Q: What does PBEsol give for Re_Ga (6-fold site) in Ga2GeO5 (space group Pnnm) (1 in 8) (remark: doubtful: the moment doesn't fit the electron count, so bands are partly filled on this k-mesh)?
A: The total magnetic moment per cell is 2.389 μ_B and the largest atomic spin magnetic moment is 1.304 μ_B.

Task: estimate the r2SCAN result for Nb substituting for Hf in RaSrHfSnO6 (space group F-43m) (1 in 4).
Answer: total magnetic moment per cell 0.999 μ_B and largest atomic spin magnetic moment 0.762 μ_B

Task: estimate the MS0 result for neutral V_Cl (4-fold site) in KNa2SbCl6 (space group R3) (30-atom cell).
Answer: total magnetic moment per cell 1 μ_B and largest atomic spin magnetic moment 0.346 μ_B

Task: estimate the PBEsol result for Sb_Se in Cd6SSe2Te3 (space group Pmm2) (1 in 4) (remark: doubtful).
Answer: total magnetic moment per cell 0.333 μ_B and largest atomic spin magnetic moment 0.084 μ_B

Task: estimate the r2SCAN result for Ti substituting for Cd in CdP2 (space group Pna21) (1 in 8).
Answer: total magnetic moment per cell 2 μ_B and largest atomic spin magnetic moment 1.389 μ_B

Task: estimate the PBEsol result for Sb substituting for Zn in CdHg2ZnTe4 (space group P-42m) (1 in 4) (remark: doubtful).
Answer: total magnetic moment per cell 0.247 μ_B and largest atomic spin magnetic moment 0.059 μ_B

Q: What does HSEsol give for a neutral Ti-on-Mn antisite in AgMnTiS4 (space group Imma) (28-atom cell)?
A: The total magnetic moment per cell is 4.674 μ_B and the largest atomic spin magnetic moment is 4.099 μ_B.

Task: estimate the PBEsol result for Se substituting for O in Sr4NiO6 (space group R-3c) (8.33% Se) (remark: doubtful: the moment doesn't fit the electron count, so bands are partly filled on this k-mesh).
Answer: total magnetic moment per cell 0.667 μ_B and largest atomic spin magnetic moment 0.262 μ_B

Task: estimate the r2SCAN+rVV10 result for neutral V_H in Na3TeH (space group Pm-3m) (40-atom cell).
Answer: total magnetic moment per cell 1 μ_B and largest atomic spin magnetic moment 0.017 μ_B

Task: estimate the mBEEF result for Ru_Pb in pyrite-type lead dioxide (1 in 8) (remark: doubtful: the moment doesn't fit the electron count, so bands are partly filled on this k-mesh).
Answer: total magnetic moment per cell 2.468 μ_B and largest atomic spin magnetic moment 1.737 μ_B

Task: estimate the r2SCAN+rVV10 result for Ge_Sb (site 2 of 2) in RbKSb2S4 (space group C2) (1 in 8).
Answer: total magnetic moment per cell 1 μ_B and largest atomic spin magnetic moment 0.196 μ_B

Task: estimate the PBEsol result for neutral V_Cr (site 2 of 2) in SrCaCr2O8 (space group I-4m2) (36-atom cell).
Answer: total magnetic moment per cell 6 μ_B and largest atomic spin magnetic moment 1.362 μ_B

Task: estimate the MS1 result for P substituting for O (4-fold site) in Mg2V2O7 (space group C2/m) (1 in 21).
Answer: total magnetic moment per cell 0.999 μ_B and largest atomic spin magnetic moment 0.338 μ_B

Q: What does LDA give for neutral V_Br (4-fold site) in Na3Tl2Br5 (space group C2/m) (30-atom cell)?
A: The total magnetic moment per cell is 0.996 μ_B and the largest atomic spin magnetic moment is 0.337 μ_B.

Task: estimate the r2SCAN result for Ga substituting for Pb in Rb4PbBr6 (space group R-3c) (1 in 4).
Answer: total magnetic moment per cell 1 μ_B and largest atomic spin magnetic moment 0.389 μ_B

Q: What does r2SCAN+rVV10 give for As substituting for S (next to 3 Cr and 1 In) in CuInCr4S8 (space group F-43m) (1 in 16)?
A: The total magnetic moment per cell is 23 μ_B and the largest atomic spin magnetic moment is 2.920 μ_B.

Q: What does LDA give for Bi substituting for Se (next to 1 Ga and 2 In) in In3GaSe2S2 (space group Cm) (1 in 6) (remark: doubtful)?
A: The total magnetic moment per cell is 0.297 μ_B and the largest atomic spin magnetic moment is 0.137 μ_B.

Q: What does SCAN+rVV10 give for a neutral Na interstitial in Na5H4F (space group R-3m) (30-atom cell) (remark: doubtful: the moment doesn't fit the electron count, so bands are partly filled on this k-mesh)?
A: The total magnetic moment per cell is 0.507 μ_B and the largest atomic spin magnetic moment is 0.039 μ_B.

Task: estimate the BEEF-vdW result for Hf_Sc in ScZrRuIn (space group P4mm) (1 in 8) (remark: doubtful).
Answer: total magnetic moment per cell 0.006 μ_B and largest atomic spin magnetic moment 0.000 μ_B

Q: What does r2SCAN+D3(BJ) give for a neutral N interstitial in Ga7AlN5P3 (space group Pm) (32-atom cell)?
A: The total magnetic moment per cell is 0.998 μ_B and the largest atomic spin magnetic moment is 0.344 μ_B.

Q: What does optB88-vdW give for neutral Hg_Rb in Rb2PdHg2Cl8 (space group C2/m) (26-atom cell) (remark: doubtful: the moment doesn't fit the electron count, so bands are partly filled on this k-mesh)?
A: The total magnetic moment per cell is 0.515 μ_B and the largest atomic spin magnetic moment is 0.265 μ_B.

Task: estimate the PBEsol result for P_S (site 3 of 3) in La3NiAlS7 (space group P63) (1 in 28) (remark: not the ground state).
Answer: total magnetic moment per cell 7 μ_B and largest atomic spin magnetic moment 1.126 μ_B

Q: What does r2SCAN+rVV10 give for P_O (site 1 of 3) in a sheet of SnI2O6F2 (1 in 18)?
A: The total magnetic moment per cell is 1 μ_B and the largest atomic spin magnetic moment is 0.566 μ_B.

Q: What does HSE06 give for Al_Sn in Cd3ZnSn2O8 (space group Imm2) (1 in 4) (remark: doubtful)?
A: The total magnetic moment per cell is 1 μ_B.

Q: What does r2SCAN give for neutral V_In (site 2 of 2) in Sc3In3Ga2N8 (space group P2/m) (32-atom cell) (remark: doubtful: the moment doesn't fit the electron count, so bands are partly filled on this k-mesh)?
A: The total magnetic moment per cell is 2.351 μ_B and the largest atomic spin magnetic moment is 0.305 μ_B.

Task: estimate the PBEsol result for neutral Mn_Li in LiMnPO5 (space group P-1) (32-atom cell).
Answer: total magnetic moment per cell 4 μ_B and largest atomic spin magnetic moment 3.963 μ_B

Q: What does r2SCAN+rVV10 give for As substituting for S in SiSSe (space group P-1) (1 in 12)?
A: The total magnetic moment per cell is 1 μ_B and the largest atomic spin magnetic moment is 0.384 μ_B.

Task: estimate the r2SCAN result for F_O (site 1 of 7) in PbFe2P4O14 (space group P-1) (1 in 28) (remark: not the ground state).
Answer: total magnetic moment per cell 19 μ_B and largest atomic spin magnetic moment 4.114 μ_B

Q: What does PBEsol give for Sb_Se (site 1 of 3) in Cs2GeSe3 (space group C2/m) (1 in 18)?
A: The total magnetic moment per cell is 1 μ_B and the largest atomic spin magnetic moment is 0.317 μ_B.

Task: estimate the r2SCAN+rVV10 result for a neutral native vanadium interstitial in InMnVF6 (space group P312) (27-atom cell).
Answer: total magnetic moment per cell 26 μ_B and largest atomic spin magnetic moment 4.362 μ_B

Task: estimate the LDA result for neutral V_Hf (4-fold site) in ScHf2NbO8 (space group I-4) (24-atom cell).
Answer: total magnetic moment per cell 4 μ_B and largest atomic spin magnetic moment 0.724 μ_B

Q: What does PBEsol+SOC give for Mn_Si (next to 3 Ge and 1 Sn) in Sn5Ge4Si3 (space group P3m1) (1 in 9) (remark: doubtful: the moment doesn't fit the electron count, so bands are partly filled on this k-mesh)?
A: The total magnetic moment per cell is 3.529 μ_B, the largest atomic spin magnetic moment is 3.740 μ_B and the maximum on-site orbital magnetic moment (absolute value) is 0.003 μ_B.